Calculations on AuAsO4 in I-4 with HSE06 hybrid DFT yield a V/N of 13.9 Å³ per atom.
With GGA-PBEsol, we obtain for hexagonal YPd2Al3 in P6/mmm ((10-10) biaxial strain, ε∥ = +3%, ε⊥ = 0) a frequency of the lowest Γ-point optical mode (negative values denote imaginary frequencies) of 107.1 cm^-1.
Calculations on orthorhombic ordered Al0.5Ga0.5P0.5As0.25Sb0.25 in Pmm2 with PBEsol+D3(BJ)-ATM+SOC yield a maximum zone-centre phonon frequency ω_max of the modelled cell of 426.4 cm^-1 and a ΔH_mix relative to Ga4P2AsSb (Pmm2) and Al4P2AsSb (Pmm2) of 4.122 meV atom⁻¹.
With GGA-PBEsol, we obtain for tetragonal SrZn2Al2 in I4/mmm a frequency of the lowest Γ-point optical mode (negative values denote imaginary frequencies) of 117.2 cm^-1, a ρph(300 K) in the ab plane of 9.332 μΩ-cm, a c-axis ρe-ph at 300 K of 11.84 μΩ-cm, an e-ph coupling constant of 0.322 and an electronic mean free path at T = 300 K of 12.81 nm.